Simulation summary

Q: What does r2SCAN give for the (010) face of In2GaAl3P3As3 (Cm) (18.2 Å thick)?
A: The average distance from each atom to its closest neighbor is 2.406 angstrom, the z_max − z_min of the slab's atomic positions is 16.63 angstrom and the minimum distance between any two atoms is 2.312 angstrom.

Q: What does PBEsol give for the (001) face of tetragonal AgO (11.5 Å thick)?
A: The average distance from each atom to its closest neighbor is 2.026 angstrom, the z_max − z_min of the slab's atomic positions is 10.50 angstrom and the minimum distance between any two atoms is 1.989 angstrom.

Task: estimate the PBEsol result for the (100) face of WGeSi (C2/m) (12.0 Å thick).
Answer: average distance from each atom to its closest neighbor 2.605 angstrom, z_max − z_min of the slab's atomic positions 10.92 angstrom and minimum distance between any two atoms 2.529 angstrom

Task: estimate the PBEsol result for the (110) surface of CoNiSi2 (P4/mmm) (5.9 Å film).
Answer: average distance from each atom to its closest neighbor 2.341 angstrom, z_max − z_min of the slab's atomic positions 4.057 angstrom and minimum distance between any two atoms 2.264 angstrom

Q: What does PBEsol give for the (100) face of Rb4PCl (Pmn21) (10.7 Å thick)?
A: The average distance from each atom to its closest neighbor is 3.226 angstrom, the z_max − z_min of the slab's atomic positions is 9.004 angstrom and the minimum distance between any two atoms is 3.160 angstrom.

Q: What does PBE give for the (010) surface of Na2MnCl4 (Pbam) (12.0 Å film)?
A: The average distance from each atom to its closest neighbor is 2.586 angstrom, the z_max − z_min of the slab's atomic positions is 10.64 angstrom and the minimum distance between any two atoms is 2.433 angstrom.

Q: What does PBE+D3(BJ) give for a sheet of InGaS2 (R3m) (4 layers)?
A: The average distance from each atom to its closest neighbor is 2.442 angstrom, the height difference Δz between the highest and lowest atoms is 28.61 angstrom and the mean layer spacing is 7.891 angstrom.

Q: What does PBEsol give for the (100) face of LiSnSb (Cmc21) (6.4 Å thick)?
A: The average distance from each atom to its closest neighbor is 2.855 angstrom, the z_max − z_min of the slab's atomic positions is 4.686 angstrom and the minimum distance between any two atoms is 2.780 angstrom.

Task: estimate the PBE result for the (010) face of BaSeS (Cc) (7.4 Å thick).
Answer: average distance from each atom to its closest neighbor 2.581 angstrom, z_max − z_min of the slab's atomic positions 5.665 angstrom and minimum distance between any two atoms 2.257 angstrom

Task: estimate the PBEsol result for the (110) face of PtNiSi (F-43m) (7.8 Å thick).
Answer: average distance from each atom to its closest neighbor 2.341 angstrom, z_max − z_min of the slab's atomic positions 5.923 angstrom and minimum distance between any two atoms 2.317 angstrom

Task: estimate the PBEsol result for the (010) face of Ta3CN2 (Amm2) (9.1 Å thick).
Answer: average distance from each atom to its closest neighbor 2.042 angstrom, z_max − z_min of the slab's atomic positions 8.165 angstrom and minimum distance between any two atoms 1.972 angstrom

Q: What does PBE give for the (11-20) surface of WC-type NbN (P-6m2) (5.9 Å film)?
A: The average distance from each atom to its closest neighbor is 2.119 angstrom, the z_max − z_min of the slab's atomic positions is 4.231 angstrom and the minimum distance between any two atoms is 2.057 angstrom.

Task: estimate the PBEsol result for the (100) surface of Pd2GaSb (Pmn21) (7.4 Å film).
Answer: average distance from each atom to its closest neighbor 2.517 angstrom, z_max − z_min of the slab's atomic positions 6.114 angstrom and minimum distance between any two atoms 2.464 angstrom

Q: What does PBE+D3(BJ) give for an isolated sheet of Sb2Se3 (Pnma) (3L)?
A: The average distance from each atom to its closest neighbor is 2.682 angstrom, the height difference Δz between the highest and lowest atoms is 17.07 angstrom and the mean layer spacing is 5.914 angstrom.

Q: What does PBE+D3(BJ) give for an isolated sheet of VSnSe4 (C2/m) (number of layers: 1)?
A: The average distance from each atom to its closest neighbor is 2.545 angstrom, the height difference Δz between the highest and lowest atoms is 3.160 angstrom, the cell length a is 3.501 angstrom and the unit-cell parameter b is 6.592 angstrom.

Q: What does PBE give for the (001) surface of WTiO4 (P2/c) (4.9 Å film)?
A: The average distance from each atom to its closest neighbor is 1.880 angstrom, the z_max − z_min of the slab's atomic positions is 4.374 angstrom and the minimum distance between any two atoms is 1.814 angstrom.

Q: What does PBE give for the (110) surface of Co (Fm-3m) (3.7 Å film)?
A: The average distance from each atom to its closest neighbor is 2.323 angstrom, the z_max − z_min of the slab's atomic positions is 2.267 angstrom and the minimum distance between any two atoms is 2.267 angstrom.

Task: estimate the PBEsol result for the (001) face of Fe2CoPd (Cmcm) (4.0 Å thick).
Answer: average distance from each atom to its closest neighbor 2.383 angstrom, z_max − z_min of the slab's atomic positions 2.097 angstrom and minimum distance between any two atoms 2.332 angstrom

Task: estimate the PBEsol result for the (010) face of VTiO4 (Cmmm) (6.5 Å thick).
Answer: average distance from each atom to its closest neighbor 1.834 angstrom, z_max − z_min of the slab's atomic positions 5.848 angstrom and minimum distance between any two atoms 1.765 angstrom

Q: What does PBE+D3(BJ) give for an isolated sheet of monoclinic InSe (C2/m) (4L)?
A: The average distance from each atom to its closest neighbor is 2.688 angstrom, the height difference Δz between the highest and lowest atoms is 16.50 angstrom and the mean layer spacing is 4.421 angstrom.

Q: What does PBE+D3(BJ) give for a sheet of NbWSe4 (Cm) (2 layers)?
A: The average distance from each atom to its closest neighbor is 2.545 angstrom, the height difference Δz between the highest and lowest atoms is 9.720 angstrom and the mean layer spacing is 6.257 angstrom.

Q: What does rev-vdW-DF2 give for an isolated sheet of CuSnO2 (P4mm) (2L)?
A: The average distance from each atom to its closest neighbor is 2.020 angstrom, the height difference Δz between the highest and lowest atoms is 6.066 angstrom and the mean layer spacing is 4.502 angstrom.

Task: estimate the r2SCAN result for the (11-20) face of hexagonal NiSb (3.9 Å thick).
Answer: average distance from each atom to its closest neighbor 2.479 angstrom, z_max − z_min of the slab's atomic positions 2.539 angstrom and minimum distance between any two atoms 2.479 angstrom

Task: estimate the LDA result for the (010) surface of TiO2 (Pnma) (9.2 Å film).
Answer: average distance from each atom to its closest neighbor 1.806 angstrom, z_max − z_min of the slab's atomic positions 7.977 angstrom and minimum distance between any two atoms 1.766 angstrom

Q: What does r2SCAN give for the (110) face of chernovite (YAsO4) (5.0 Å thick)?
A: The average distance from each atom to its closest neighbor is 1.794 angstrom, the z_max − z_min of the slab's atomic positions is 4.451 angstrom and the minimum distance between any two atoms is 1.687 angstrom.

Task: estimate the r2SCAN result for the (10-11) surface of CaAl2Si2-type BaCd2As2 (P-3m1) (10.4 Å film).
Answer: average distance from each atom to its closest neighbor 2.791 angstrom, z_max − z_min of the slab's atomic positions 10.07 angstrom and minimum distance between any two atoms 2.601 angstrom

Task: estimate the PBE result for the (010) face of K2PbSiTe4 (C2/m) (10.5 Å thick).
Answer: average distance from each atom to its closest neighbor 2.943 angstrom, z_max − z_min of the slab's atomic positions 9.736 angstrom and minimum distance between any two atoms 2.495 angstrom

Task: estimate the PBE result for the (001) surface of alpha-cristobalite SiO2 (P43212) (5.3 Å film).
Answer: average distance from each atom to its closest neighbor 1.577 angstrom, z_max − z_min of the slab's atomic positions 4.359 angstrom and minimum distance between any two atoms 1.529 angstrom

Task: estimate the PBE+D3(BJ) result for a sheet of SbAsP2 (P1) (2 layers).
Answer: average distance from each atom to its closest neighbor 2.427 angstrom, height difference Δz between the highest and lowest atoms 8.224 angstrom and mean layer spacing 5.501 angstrom

Q: What does PBEsol give for a (100)-oriented film of TaZrN (~8 Å thick, outermost Zr replaced by Al)?
A: The average distance from each atom to its closest neighbor is 2.089 angstrom, the height difference Δz between the highest and lowest atoms is 5.887 angstrom and the first-neighbor distance from a substitutional site to the film's host atoms is 1.950 angstrom.

Task: estimate the PBEsol result for the (110) surface of MnZn (Pm-3m) (10.4 Å film).
Answer: average distance from each atom to its closest neighbor 2.543 angstrom, z_max − z_min of the slab's atomic positions 8.551 angstrom and minimum distance between any two atoms 2.531 angstrom

Task: estimate the r2SCAN result for the (110) face of B3 MgSe (16.8 Å thick).
Answer: average distance from each atom to its closest neighbor 2.539 angstrom, z_max − z_min of the slab's atomic positions 14.96 angstrom and minimum distance between any two atoms 2.486 angstrom